Calculated properties

| Compound | Case | Method | Remark | Result |
|---|---|---|---|---|
| Si–N bond cleavage in SiF<sub>3</sub>-NHSi(CH<sub>3</sub>)<sub>3</sub> (a cluster model of SiCN) by F⁻ in aqueous solution | plus 3 explicit H2O, etchant conc. 1 M, proceeding associatively | r2SCAN-D4/SMD//B3LYP-D4 | this method missed its lab check; ωB97M-V's Si-N barriers are far below those from measured etch rates | Gibbs energy barrier at 25 °C (largest rise from the reactants or any minimum reached first) 37.4 kJ/mol; log10 of the Eyring rate per bond in s⁻¹ (25 °C, 1 mol/L of etchant) 6.2 |
| Sn at the (21-31) twin boundary in hcp Ru | A = 0.93 nm² per solute | RPBE | the same calculation in r2SCAN missed its lab check | segregation energy from a substitutional site in bulk Ru (negative if bound) (most stable site) -1.13 eV |